formula & symmetry & method & net magnetic moment μ [μ_B/atom] \\
\hline
CuCd2InS4 & I-42m & r²SCANh & 0.00 \\
CdSiP2 & Pna21 & r²SCAN+rVV10 & 0.00 \\
NaSr$_4$O$_4$F & I4/m & GGA-PBEsol & 0.00 \\
Li4Mn2TiSnO8 & P4122 & r²SCAN+U & 0.00 \\
half-Heusler LiMgAs & - & r²SCAN & 0.00 \\
MoCd$_7$As$_{16}$ & I222 & r²SCAN & 0.00 \\
ScAlSeS$_2$ & Cmc2$_1$ & HSE & 0.00 \\
Sr$_3$CdB$_8$S$_{16}$ & P222 & r²SCAN & 0.00 \\